DFT results

crystal	symmetry	case	method	remark	ordinary Hall coefficient R_0 at 295 K in a weak field parallel to a (negative for electron-like carriers) [×10⁻¹⁰ m³/C]	ordinary R_H at 295 K (H ∥ b, low-field limit, negative if electron-like) [×10⁻¹⁰ m³/C]	low-field ordinary Hall coefficient R_H at 295 K for B ∥ c [×10⁻¹⁰ m³/C]	direction-averaged ordinary low-field Hall coefficient R_H at 295 K (negative for electrons) [×10⁻¹⁰ m³/C]
Ru2 Si1	Pnma	r²SCAN geometry, b < a < c setting	PBEsol + Boltzmann transport with a constant mean free path	the same calculation in r2SCAN missed its lab check; a component's sign depends on the scattering that is assumed	1.86	1.37	-0.372	0.952